First-principles data

Q: What does ωB97M-V//r²SCAN+rVV10 give for the etch step (*Si)2(*SiBr)SiBr + HBr(g) → (*Si)(*SiBr)SiBr2 + *SiH (HBr breaking the Si-Si back bond) on Si(100)-(2×1):Br with one Br on each dimer atom (1.18 nm² slab cell) (remark: r2SCAN+rVV10 missed its lab check on barriers; a higher saddle may lie on the way; other bonds change too)?
A: The activation barrier (from the adsorbed state) is 2.21 eV, the transition-state energy (relative to the separated reactants) is 2.01 eV and the overall barrier (largest rise from any state to a later one) is 2.21 eV.

Task: estimate the ωB97M-V//r²SCAN+rVV10 result for the reaction O-H* + Ge2H6 → O-GeH3* + GeH4 on methylated amorphous SiO2 with 2.8 Si-CH3/nm² and 1.4 OH/nm² (model of SiOCH) (in-plane cell area 1.45 nm²) (remark: r2SCAN+rVV10 missed its lab check on barriers; one patch of a glass that a learned potential made; the slab may have a lower form).
Answer: activation barrier (from the adsorbed state) 2.29 eV and transition-state energy (relative to the separated reactants) 1.79 eV

Q: What does RPBE//r²SCAN+rVV10 give for the etch step (*Ge)(*GeCl)(*Si)SiCl → the surface without it + SiCl2(g) (SiCl2 leaving, with its neighbour's Cl) on (100)-(2×1) Si0.5Ge0.5 with one Cl on each dimer atom (1.22 nm² slab cell) (remark: r2SCAN+rVV10 missed its lab check on barriers; a lower path may exist; for the first to leave a perfect terrace; one random arrangement of the alloy; the products lie above the transition state; the saddle covers only part of the step)?
A: The activation barrier is 2.80 eV.

Task: estimate the rev-vdW-DF2//r²SCAN+rVV10 result for the reaction [C4H10O3P]* + Mo(cht)(CO)3 → [C4H10O3P]Mo(cht)(CO)2* + CO (Mo(cht)(CO)3 = tricarbonyl(cycloheptatriene)molybdenum) at a full inhibitor layer of butylphosphonic acid (bound by BuPO3H2 → PC4H10O3* + ½ H2; 5.6 per nm²), less one molecule per cell, on bare TiN(100) slab (in-plane cell area 1.78 nm²) (remark: not checked against measurements; a higher saddle may lie on the way; a spectator ligand has slipped on or left its metal; its electronic state is in doubt).
Answer: activation barrier (from the adsorbed state) 3.83 eV

Task: estimate the optB88-vdW//r²SCAN+rVV10 result for the reaction C5H7N2* + H2 → IMe + H* at a full inhibitor layer of 1,3-dimethylimidazol-2-ylidene (bound by IMe → C5H7N2* + ½ H2; 2.6 per nm²) on bare Mo(110) surface (in-plane cell area 1.54 nm²) (remark: r2SCAN+rVV10 missed its lab check on layers' densities and losses; a lower path may exist; the saddle may be that of another motion).
Answer: activation barrier (from the adsorbed state) 0.80 eV, transition-state energy (relative to the separated reactants) 0.69 eV and largest barrier from a minimum on the path itself 1.44 eV

Task: estimate the r²SCAN+rVV10 result for the reaction [C4H8O]* + Mo(PhEt)2 → [C4H8O]Mo(PhEt)* + PhEt (Mo(PhEt)2 = bis(ethylbenzene)molybdenum) at a full inhibitor layer of butanal (bound by butanal → C4H8O*; 0.9 per nm²) on amorphous Si3N4 film surface with NH2 and NH site densities of 4.3 and 4.3 nm⁻², respectively (in-plane cell area 1.16 nm²) (remark: not checked against measurements; crowded by its periodic images; from a constrained structure, not a true saddle; its edge-sharing tetrahedra may be unusually reactive; one patch of a glass that a learned potential made; the slab has a lower form).
Answer: activation barrier (from the adsorbed state) 2.17 eV

Task: estimate the r²SCAN+rVV10 result for the reaction SiMe(NMe2)3 → SiMe(NMe2)2* + NMe2* (SiMe(NMe2)3 = tris(dimethylamino)(methyl)silane) on amorphous Al2O3 with 7.2 OH per nm² (1.11 nm² cell) (remark: this method missed its lab check on barriers; a lower path may exist; one patch of a glass that a learned potential made; the slab has a lower form).
Answer: activation barrier (from the adsorbed state) 1.73 eV and transition-state energy (relative to the separated reactants) 0.55 eV